{"formula": "TGG (Tb3Ga5O12)", "xc": "r²SCANh", "maximum local spin moment [Bohr magnetons]": 5.935}
{"formula": "Ba3HfTi2O9", "sg": "#38", "case": "-2.25% (010) biaxial strain", "xc": "r2SCAN meta-GGA", "longest center-to-vertex distance in the Hf coordination polyhedron [angstrom]": 2.059, "out-of-plane strain normal to (010) [%]": 1.244}
{"formula": "Mo2TiSe3Te3", "sg": "#156", "xc": "HSE06 hybrid DFT", "theoretical electronic band gap [eV]": 0.00}
{"formula": "lanthanum dititanate (La2Ti2O7)", "sg": "#4", "xc": "r²SCAN+D3(BJ)", "εs": 55.9, "measured": "static permittivity = 50 (ceramic)"}